near-interface Si DB (three Si back bonds) with extra F in HfSiO$_{4}$/Si(001), 0.7 Å below the upper HfSiO$_{4}$/Si(001) interface (interface 1), in the Si
functional: r²SCAN
remark: one site in one model; the site was built around H, so may be tight; a lower structure may be missing; not checked against measurements
F binding energy for a Fermi level at the top of the Si valence band, measured from interstitial F lying 8.0 Å into the Si (positive means bound): 2.45 eV
binding energy E$_{B}$ (reference: F interstitial 8.0 Å into the Si, E$_{F}$ = (E$_{C}$ + E$_{V}$)/2 in Si, positive means bound): 2.83 eV
binding energy with respect to the fluorine interstitial 8.0 Å deep in the silicon (positive when bound) for a Fermi level at the silicon conduction band edge: 2.79 eV